DFT results

An F atom (in F3Ge; bonded to Ge) of reacted GeF4 (split into F3Ge (on Cu) and F (on Cu)) on Cu(111) (clean surface) (coverage 1.14 per nm²) was studied in r2SCAN+rVV10 (remark: other products may be lower), where its interatomic distance between bonded F and Ge atoms equals 1.72 Å and its vertical position with respect to the top non-H surface atom prior to adsorption equals 3.8 Å.